Calculations on Ti(N(CH3)2)2(NH)Cl adsorbed on N/Ti-terminated TiN(100) with r2SCAN+rVV10//rev-vdW-DF2 (remark: the same calculation in rev-vdW-DF2 missed its lab check) yield a formation energy relative to Ti(s), CH4(g), NH3(g), HCl(g) and H2(g) of -2.47 eV.